* Ba3PbO4 [Cmmm]: HSE theoretical band gap E_g 3.17 eV